Calculated properties

According to optB88-vdW//rev-vdW-DF2, the reaction of adsorbed BCl with adsorbed H to form adsorbed HCl and adsorbed B on rhodium (111) (remark: the same calculation in rev-vdW-DF2 missed its lab check) has an activation barrier from the separately adsorbed reactants of 2.05 eV.
At the PBEsol level, a free-standing 1.27 nm diameter [100] nanowire of cobalt monoaluminide (CoAl) (#221) (32 atoms per unit cell, composition Al16Co16, T = 300 K, transport along the wire axis) (remark: not checked against measurements) shows a ballistic conductance of 10.0 G₀, a ballistic conductance per cross-sectional area of 0.610 ×10¹⁵ S/m², a ratio to the bulk's ballistic conductance per area of 1.25, a ratio to the bulk's conductivity (at the same constant relaxation time) of 0.848 and a share of the ballistic conductance in the majority spin channel of 54 %.